Simulation summary

Formula; System; Functional; Remark; Result
monoclinic (P21/c) HfO2 with Zr on 75% of the cation sites; stress-free, one quasi-random Zr24Hf8O64 cell; r2SCAN+rVV10; -; "mean q_B(Zr) 2.68 e; mean q_B(Hf) 2.72 e; mean q_B(O) -1.35 e"
vacuum-separated HfO₂ (001) slab containing 6 cation planes and constructed from the non-centrosymmetric orthorhombic structure (space group Pca2_1); polar c axis, 1×2 supercell, 3 OH⁻ adsorbed on the positive surface and as many H⁺ on the negative surface per 52 Å² cell; r2SCAN+rVV10; not checked against measurements; bulk energy difference ΔE, parent phase minus monoclinic (P21/c) phase 44.8 meV per cation
polar orthorhombic (Pca21) ZrO2 with Gd on 6.25% of the cation sites and compensating vacancies on 1.56% of the O sites; (111) film at 0% biaxial strain, one quasi-random Zr30Gd2O63 cell, lowest unconstrained path found for polarization reversal in 32 formula units; r2SCAN+rVV10; not checked against measurements; barrier height for polarization switching 16.4 meV per formula unit
bare ruthenium(0001); "reaction [C2H3O2]* + HfCp(OMe)3 → OMe* + [C2H3O2]Hf(C5H5)(OMe)2* (HfCp(OMe)3 = (cyclopentadienyl)trimethoxohafnium) at a full inhibitor layer of acetic acid (bound by AcOH → C2H3O2* + ½ H2; 7.6 per nm²), 1.57 nm² supercell, gas pressure 10 Pa"; transition-state theory on optB88-vdW//r2SCAN+rVV10; "not checked against measurements; from a constrained structure, not a true saddle; its electronic state is in doubt; with estimated vibrations"; common logarithm of the forward reaction rate coefficient (per second, from the adsorbed state) at 250 °C -38.3